r²SCAN gives BiCu3S4 [Pmn21] an E_form of -0.29 eV atom⁻¹.
r²SCAN predicts that hexagonal TmMgAu [P-62m, No. 189] has an E_form of -0.74 eV atom⁻¹.